A vacancy on Sb's site in AlSb (F-43m) (charge +3) was studied in HSE06 (remark: its small supercell probably lowers the symmetry; a lower structure may have been missed; this charge state may not be the stable one), where its distance from the vacant site to Al (the 4 nearest Al) equals 3.27 Å.
Within r2SCAN, phosphorus vacancies in cubic AlP (defect charge of +3) (remark: a lower structure may have been missed; this charge state may not be the stable one) is found to have a distance from the vacant site to Al (the 4 nearest Al) of 2.95 Å.
Within r2SCAN, a vacancy on O's site in α-Al2O3 (R-3c) (neutral) (remark: a lower structure may have been missed; this charge state may not be the stable one) is found to have a distance from the vacant site to Al (the 2 nearest Al) of 1.76 Å and a distance from the vacant site to Al (the 3rd to 4th nearest Al) of 1.98 Å.